First-principles data

HSE06 ΔSCF run on a-SiO₂/a-InGaZnO₄ stack, In atom (bonded to 6 O at 2.07 to 2.40 Å; 3.5 Å from the defect's centre; 2.0 Å into the amorphous InGaZnO4 from the interface) at a Ga vacancy with added H (charge +1; spin moment 1 μB; 2.8 Å into the amorphous InGaZnO4 from the interface) in a stack (remark: atoms' shifts narrowly missed their lab check; one small model of the interface; the mean of any spin-split line; includes a wider rearrangement of the stack) finished: In 3d chemical shift relative to the same atom in the absence of the defect = 0.81 eV
rev-vdW-DF2//r2SCAN+rVV10 run on hydroxylated rutile SnO₂(110) at terminal and bridging OH coverages of 4.7 and 4.7 per nm², reaction O-H* + Ga(NMe2)3 → O-Ga(NMe2)2* + HNMe2 (first ligand exchange), 1.29 nm² surface cell (remark: not checked against measurements; sensitive to the slab's thickness) finished: net reaction energy including product desorption, from separated reactants to separated products = -0.53 eV, reaction energy excluding product desorption (separated reactants to adsorbed products) = -2.13 eV, energy of desorption of the gaseous product = 1.60 eV
DD-PBE0 on HSE06 geometries run on wurtzite aluminum nitride, Ta-for-Al substitution, q = -1, S = 3/2, approximate Cs symmetry (remark: sensitive to the k-mesh) finished: summed spin population Σρ(Al) = 0.61 electrons, summed spin population Σρ(N) = 0.75 electrons, summed spin population Σρ(Ta) = 1.64 electrons
optB88-vdW on rev-vdW-DF2 geometries run on bare rutile GeO2(110), ordered monolayer of the carboxylic acid C11H5F17O2 (R-COOH → RCOO* + H*, R = 1H,1H,2H,2H-perfluorodecyl, H* on a surface anion), 2.8 molecules per nm², 1 per cell (remark: not checked against measurements; sensitive to the slab's thickness) finished: grafting energy per molecule from the vapour onto the ungrafted surface (favourable when negative) = -3.35 eV
r2SCAN+rVV10 with HSE06 band edges run on paraguanajuatite (bismuth(III) selenide), interstitial Pt atom (remark: a lower state may be missing; spin-orbit coupling matters here, and is left out; less sure for a partly filled d or f shell; this method missed its lab check) finished: charge-state transition level (2+/0) referenced to the VBM = 0.34 eV, charge-state transition level (2+/0) under the CBM = 0.47 eV
r2SCAN ΔSCF run on amorphous indium-zinc oxide (2:1 In:Zn), In atom (with a share of the trapped electrons; neighbours O at 2.13, 2.15 and 2.24 Å; nearest metal Zn at 3.20 Å; 1.56 Å from the defect) at an O vacancy (charge 0; the missing O was bonded to 3 In; nearest metals In at 1.6 Å, In at 2.0 Å, In at 2.4 Å, Zn at 3.1 Å and In at 3.5 Å) (remark: not checked against measurements; a learned potential made the glass) finished: ΔBE(In 3d) relative to the In mean in the defect-free film = -0.26 eV
HSE06 run on Si dangling-bond defect with one Si-O and two Si-Si back bonds near the interface between the HfO₂/SiO₂ gate dielectric and Si(001) (model 2), 0.5 Å into the Si from interface 1, the upper (001) face of Si against SiO2, total charge 0, reaction: Si• + NH3 → Si-NH2 + H (remark: one path at one site in one model; the bonds that change differ from those named; the released atom ends up bonded, not free; not checked against measurements) finished: barrier height for the reverse reaction = 1.44 eV
r2SCAN on r2SCAN+rVV10 geometries run on OH/H-terminated Si(100)-(2×1) (one of each per dimer, all OH on the same side of the dimer row), F atom (bonded to Ta; F-Ta 1.85 Å) of intact adsorbed TaF5, at a coverage of 0.85/nm² (remark: the surface is metastable, as it has a lower form) finished: ground-state partial charge on F from Bader analysis = -0.62 e
r2SCAN+rVV10//rev-vdW-DF2 run on the reaction H2* → 2 H* on Rh(211) precovered with 2.2 acac per nm², 1.78 nm² cell, acac: acetylacetonate (remark: the same calculation in rev-vdW-DF2 missed its lab check on clean surfaces' barriers; the slab's lower magnetic state isn't used) finished: reverse activation barrier from the separately adsorbed products = 0.75 eV, TS energy vs. gas-phase reactant = -0.30 eV
binary-encounter-Bethe (BEB) theory on G0W0 levels//ωB97X-D3(BJ) run on gaseous BMe3(AsH3), name: (arsine)trimethylboron (remark: not checked against measurements) finished: total EI cross section (100 eV) = 16.5 Å², total EI cross section (200 eV) = 12.6 Å², total EI cross section (500 eV) = 7.15 Å², total EI cross section (1000 eV) = 4.28 Å²
r2SCAN run on α-aluminum oxide, interstitial Mo atom, spin magnetic moments of 1 and 0 μB in charge states -1 and -2, respectively (remark: one charge is never the lowest (negative U); such energies were too low in their lab check) finished: vertical PL energy, conduction band electron captured by the defect at q = -1 = 0.10 eV, vertical optical ionization energy, electron to the conduction band, initial charge state -2 = 2.24 eV, vertical emission energy for recombination of a valence band hole with the defect in charge state -2 = 4.91 eV, vertical absorption energy for exciting a valence band electron to the defect at charge -1 = 7.05 eV
r2SCAN run on amorphous gallium-zinc oxide (1:1 Ga:Zn), H atom (neighbours Ga at 1.59 Å (which has 4 O), Zn at 1.81 Å (3 O); nearest O at 2.74 and 2.75 Å; H at 2.20 Å) at an O vacancy holding two H (charge 0; as two H on metals; the missing O was bonded to 2 Ga and 1 Zn; nearest metals Ga at 1.8 Å, Ga at 2.1 Å, Zn at 2.1 Å, Ga at 3.5 Å and Zn at 3.7 Å) (remark: such values missed their lab check, which had only other elements; a learned potential made the glass) finished: ²H quadrupole coupling C_Q (eQV_zz/h) = 0.097 MHz, quadrupole asymmetry parameter η = 0.05